{"formula": "monoclinic Bi₄Ge₅O₁₇BF", "sg": "Pm, no. 6", "xc": "r2SCANh", "computed band gap [eV]": 4.4}
{"formula": "orthorhombic Nd₂SeS₂", "sg": "Pnma, no. 62", "xc": "HSE06", "remark": "4f levels left out", "computed band gap [eV]": 1.2}
{"formula": "rhombohedral Ti₂HfKN₄", "sg": "R3m, no. 160", "xc": "r2SCAN", "computed band gap [eV]": 0.0}
{"formula": "P4O6", "sg": "P21/m", "xc": "GW (G0W0 from r2SCAN)", "computed band gap [eV]": 6.3}
{"formula": "LiMgNiZn3", "sg": "R3m", "xc": "HSE06", "computed band gap [eV]": 0.0}
{"formula": "triclinic Hf₆TeO₁₄", "sg": "P1̄, no. 2", "xc": "HSE06", "computed band gap [eV]": 4.5}
{"formula": "Sr2Ca5Cd2Se3S6", "sg": "P-3m1", "xc": "HSE06", "computed band gap [eV]": 2.1}
{"formula": "cubic TaIn₃S₄", "sg": "I4̄3m, no. 217", "xc": "HSE06", "computed band gap [eV]": 2.7}
{"formula": "K2GaAlSe4", "sg": "I-42m", "xc": "HSE06", "computed band gap [eV]": 3.5}
{"formula": "tetragonal Zr₅Ge₃", "sg": "I4/mcm, no. 140", "xc": "r2SCAN", "computed band gap [eV]": 0.0, "expt.": "Zr5Ge3 (P63/mcm): band gap 0 eV (metallic, no gap)"}
{"formula": "triclinic Sn₆RhAuBi₄Y₄O₂₈", "sg": "P1, no. 1", "xc": "r2SCANh", "computed band gap [eV]": 1.6}
{"formula": "In3AlAs4", "sg": "P-43m", "xc": "r2SCAN+rVV10", "computed band gap [eV]": 0.8}